Calculated properties

## Pb3NiY5 (P6_3/mcm)
r2SCAN results
400–700 nm absorption cross section per volume of a sphere in water in the small-particle limit: 16 μm²/μm³
700–1350 nm absorption cross section per volume of a sphere in water in the small-particle limit: 6.2 μm²/μm³

## Zn2RhBa (Cmcm)
r2SCAN results
400–700 nm absorption cross section per volume of a sphere in water in the small-particle limit: 21 μm²/μm³
700–1350 nm absorption cross section per volume of a sphere in water in the small-particle limit: 6.5 μm²/μm³

## Ga3MgY4 (P4/mmm)
r2SCAN results
400–700 nm absorption cross section per volume of a sphere in water in the small-particle limit: 13 μm²/μm³
700–1350 nm absorption cross section per volume of a sphere in water in the small-particle limit: 3.3 μm²/μm³

## TiZr3 (Pmmn)
r2SCAN results
400–700 nm absorption cross section per volume of a sphere in water in the small-particle limit: 12 μm²/μm³
700–1350 nm absorption cross section per volume of a sphere in water in the small-particle limit: 3.7 μm²/μm³